First-principles data

[PBE+D3(BJ)] TiReS2Se2 [P-6m2]: energy of formation = -0.67 eV per atom
[PBEsol] Bi2Se [I41/amd]: energy of formation = -0.13 eV per atom
[PBE] Ir5Rh5Ni2B3 [Pmma, no. 51]: energy of formation = -0.06 eV per atom
[WC] TaZr2TiSi8 [Amm2, no. 38] (remark: doubtful: it includes the strain energy of another functional's geometry): energy of formation = -0.60 eV per atom
[MACE-MPA-0 (machine-learned potential)] Ga6Al2PAs7 [P3m1, no. 156]: energy of formation = -0.39 eV per atom
[PBE+D3] ordered In0.5Ga0.5Te [P-6m2, no. 187]: energy of formation = -0.37 eV per atom
[PET-OMat-S (machine-learned potential)] ZrHfSiGe [Pmm2, no. 25]: energy of formation = -0.53 eV per atom
[PBEsol] CoB [Pnma]: energy of formation = -0.48 eV per atom
[PBE] WMoO4 [P2/c]: energy of formation = -1.90 eV per atom
[revPBE] ordered Mg0.5Cd0.5Se [P3m1, no. 156]: energy of formation = -0.93 eV per atom
[r2SCAN] ordered InP0.75Sb0.25 [Amm2, no. 38]: energy of formation = -0.29 eV per atom
[RPBE] Hf2Ta3N5 [R-3m, no. 166] (remark: doubtful: it includes the strain energy of another functional's geometry): energy of formation = -1.18 eV per atom